| compound | symmetry | theory | volume [Å³/atom] |
|---|---|---|---|
| V2Ru3Ir3 | P-6m2 | r2SCAN meta-GGA | 13.6 |
| CsYMgCl6 | P312 | r2SCAN+rVV10 | 33.0 |
| Ca2Pt4InSi3 | P-4m2 | r2SCAN meta-GGA | 18.5 |
| Sr4Y2Cu4Fe2O15 | Fmmm | r2SCAN+U | 12.2 |
| Rh2Pt8Ag | C2/m | r2SCAN meta-GGA | 15.2 |
| ScRhIn | Pnma | r2SCAN meta-GGA | 19.2 |
| Cs2Rb3TlF6 | C2/m | r2SCAN meta-GGA | 23.8 |
| Cs2PbHgO4 | C2 | r2SCAN meta-GGA | 22.0 |